Calculations on N substituting for O, with H added, near the a-Al2O3/a-InGa3Zn2O8 interface (6.3 Å into the a-InGa3Zn2O8 from interface 1) with HSE06 hybrid DFT (remark: one site in one model; includes a wider rearrangement of the stack; an unsure charge correction; the passivant doesn't stay bonded at the defect; not checked against measurements) yield a binding energy versus interstitial H 5.5 Å into amorphous InGa3Zn2O8, positive if bound, p-type limit with E_F at the a-InGa3Zn2O8 VBM of -0.13 eV and a binding energy of H relative to interstitial H at 5.5 Å into the amorphous InGa3Zn2O8, positive for bound, E_F at the a-InGa3Zn2O8 midgap of -0.13 eV.